Computed values

DFT (r2SCAN) run on LiMn2CuAs2 (P4222) finished: magnetic moment = 0.0 Bohr magnetons per atom
hybrid DFT (HSE06) run on cubic Ba2CeWO6 (Fm-3m) finished: theoretical band gap = 0.5 eV
DFT (r2SCAN) run on orthorhombic TaCr2C2 (Cmcm) finished: magnetic moment = 0.0 Bohr magnetons per atom
hybrid DFT (HSE06) run on CsPb2F5 (P-3m1) finished: heat of formation = -2.4 eV atom⁻¹
DFT (r2SCAN) run on orthorhombic BaSr2RhO5 (Immm) finished: magnetic moment = 0.0 Bohr magnetons per atom
r2SCAN+D3 run on Ti3Ta2S6 (R-3m) finished: mass density = 6.63 g cm⁻³, energy relative to the most stable decomposition products = 63 meV atom⁻¹, density of states at the Fermi level = 0.36 per eV per atom
r2SCAN+U run on Co2CrTaO6 (R3) finished: mass density = 7.06 g cm⁻³, energy relative to the most stable decomposition products = 42 meV atom⁻¹
r2SCAN+rVV10 run on tetragonal LiTaMoO6 (P42nm) finished: mass density = 6.36 g cm⁻³, energy relative to the most stable decomposition products = 56 meV atom⁻¹, atomization energy per atom = 6.21 eV atom⁻¹